{"compound": "gas-phase dissociation Nb(NtBu)H2⁺ (rearranged) → Nb(NtBu)H⁺ + H", "method": "ωB97M-V//ωB97X-D3(BJ)", "remark": "not checked against measurements; a ground state's spin is unsure", "fragmentation energy at 0 K [eV]": 2.66}
{"compound": "unimolecular decomposition W(CO)3(N2)⁻ → CO + W(CO)2(N2)⁻ in vacuum", "method": "ωB97M-V//ωB97X-D3(BJ)", "remark": "not checked against measurements", "fragmentation energy at 0 K [eV]": 2.50}
{"compound": "reaction SiFCl2I⁺(g) → SiFCl2⁺(g) + I(g)", "method": "ωB97M-V//ωB97X-D3(BJ)", "remark": "not checked against measurements", "fragmentation energy at 0 K [eV]": 1.38}
{"compound": "gas-phase fragmentation [TaCl4(NSi2H6)]⁺ → [TaCl4]⁺ + NSi2H6", "method": "ωB97M-V//ωB97X-D3(BJ)", "remark": "not checked against measurements", "fragmentation energy at 0 K [eV]": 1.72}
{"compound": "AsO2⁻(g) → AsO(g) + O⁻(g)", "method": "ωB97M-V//ωB97X-D3(BJ)", "remark": "not checked against measurements", "fragmentation energy at 0 K [eV]": 5.60}
{"compound": "gas-phase dissociation AlMe(dmae)⁻ → Al(dmae) + CH3⁻", "system": "dmae: 2-dimethylaminoethoxo", "method": "ωB97M-V//ωB97X-D3(BJ)", "remark": "not checked against measurements", "fragmentation energy at 0 K [eV]": 2.08}
{"compound": "gas-phase dissociation Ta(OMe)5⁻ → Ta(OMe)4 + OCH3⁻", "method": "ωB97M-V//ωB97X-D3(BJ)", "remark": "not checked against measurements; the ion is at best metastable", "fragmentation energy at 0 K [eV]": 2.77}
{"compound": "gas-phase dissociation ZrCl3(OSiMe3)⁻ → ZrCl3⁻ + OSiMe3", "method": "ωB97M-V//ωB97X-D3(BJ)", "remark": "not checked against measurements; a ground state's spin is unsure", "fragmentation energy at 0 K [eV]": 5.49}
{"compound": "gas-phase reaction AlClI⁻ → AlI⁻ + Cl", "method": "ωB97M-V//ωB97X-D3(BJ)", "remark": "not checked against measurements", "fragmentation energy at 0 K [eV]": 5.21}
{"compound": "gas-phase dissociation EtOH⁺ → CH2OH⁺ + CH3", "system": "parent molecule: ethanol", "method": "ωB97M-V//ωB97X-D3(BJ)", "remark": "not checked against measurements", "fragmentation energy at 0 K [eV]": 0.98}
{"compound": "the gas-phase dissociation Si(OMe)(OEt)⁻ → Si(OMe) + OEt⁻", "method": "ωB97M-V//ωB97X-D3(BJ)", "remark": "not checked against measurements; more diffuse functions might bind the anion more; the ion is at best metastable", "fragmentation energy at 0 K [eV]": 2.91}
{"compound": "gas-phase dissociation Ge(OH)(dmap)⁻ (rearranged) → Ge(OH) + dmap⁻", "system": "dmap: 1-dimethylamino-2-propoxo", "method": "ωB97M-V//ωB97X-D3(BJ)", "remark": "not checked against measurements; the ion is at best metastable; a dipole-bound anion wouldn't show in this basis", "fragmentation energy at 0 K [eV]": 2.33}